Computed values

Na2Ni3S4 in Fddd, no. 70 was studied in r²SCAN (remark: without LO-TO splitting), where its top zone-centre optical mode equals 388 cm^-1.
Within r2SCAN, for the best-conducting or the mean polarisation, PdZn2 in Pnma, no. 62 (wavelength: 633, thickness: 10) (remark: above a zero of ε1 at 3.26 eV that is too damped to count) is found to have a lowest plasmon energy ħω_p (highest-conductivity or averaged polarization) of 12.73 eV.
Within r²SCAN, TlNbO3 (thallium metaniobate) in Pm-3m, no. 221 is found to have a m*_DOS,e of 3.66 mₑ, an electron effective mass in the lightest direction of 0.48 mₑ, a heaviest principal electron mass of 0.48 mₑ, an interband spacing to the next-higher band at the electron band edge of 2.36 eV, a valence-band DOS effective mass of 1.27 mₑ and an effective hole mass m_h* along the direction of smallest mass of 0.51 mₑ.
InGaN2 in Pna21, no. 33 was studied in r²SCAN, where its total magnetic moment per atom equals 0.00 Bohr magnetons per atom.